DFT results

crystal; system; theory; remark; W-N bond length (3 nearest N atoms) [Å]; W–N stretching force constant for the 3 nearest N neighbors [eV/Å²]; 4th shortest W–N interatomic distance [Å]; bond-stretching force constant k between W and its 4th closest N atom [eV/Å²]
alpha-gallium mononitride; W-for-Ga substitution (WGa), defect charge +1, spin magnetic moment 2 μB; hybrid DFT (HSE06); from a small supercell, whose images affect the defect strongly; 1.98; 14.1; 2.03; 11.8